Simulation summary

Al3V2As3 (space group R32), FM by PBEsol → magnetization M 0.3 Bohr magnetons per atom